Simulation summary

| Compound | Space group | Case | Functional | Remark | Result |
|---|---|---|---|---|---|
| La2CuZn4Al3 | P-4m2 | - | PET-OMat-S (machine-learned potential) | - | enthalpy of formation -0.38 eV per atom |
| rock-salt BaO | Fm-3m | Zr substituting for Ba, 1 in 16 | DFT (r2SCAN) | doubtful | total spin moment m_s of the cell 0.419 μB; largest local spin magnetic moment μ_spin 0.008 μB |
| CrRh2Sb | I4/mmm | Mo replacing Cr, 1 in every 8 substituted | DFT (r2SCAN) | - | average DOS within approximately ±0.4 eV of the Fermi level 0.551 states/eV per atom; spin polarisation near the Fermi level 6.29 %; total spin moment m_s of the cell 0.914 μB; largest local spin magnetic moment μ_spin 3.535 μB |
| BaRh2B2 | I4/mmm | (101) surface, 3.7 Å film | hybrid DFT (HSE06) | doubtful | average DOS within approximately ±0.2 eV of the Fermi level 0.503 states/eV per atom |